First-principles data

methylated amorphous SiO2 with 2.8 Si-CH3/nm² and 1.4 OH/nm² (model of SiOCH), pentakis(dimethylamido)tantalum adsorbed on a full inhibitor layer of bis(dimethylamino)dimethylsilane (bound by SiMe2(NMe2)2 + H* → SiC4H12N* + C2H7N; 0.7 per nm²), 1.45 nm² of surface per supercell
functional: transition-state theory on r²SCAN+rVV10
remark: not checked against measurements; one patch of a glass that a learned potential made; the slab may have a lower form; with estimated vibrations
log10 of the rate constant of molecular desorption in s⁻¹ (150 °C): 12.1